Computed values

C at the W(001)/TiN(001) coincidence interface (one solute atom per 0.80 nm², with TiN strained -0.2% and -0.2% to fit a 8:9 surface-cell match at 45° rotation) was studied in DFT (r2SCAN) (remark: not checked against measurements; an idealized interface, with no sites tried inside the TiN), where its min E_seg vs. interstitial solute in bulk W (E_seg < 0: segregation favored) equals -2.70 eV.

N at the Σ17 (530)[001] symmetric tilt boundary in bcc W (solute concentration at the boundary of 1 atom/0.88 nm²) was studied in DFT-PBEsol (remark: the same calculation in r2SCAN missed its lab check), where its min E_seg vs. interstitial solute in bulk W (E_seg < 0: segregation favored) equals -2.49 eV.